Calculated properties

| Formula | Symmetry | Theory | Cell volume per atom [A^3/atom] |
|---|---|---|---|
| trigonal C2MgTl2 | P-3m1, trigonal | PET-OMAD-S (machine-learned potential) | 16.5 |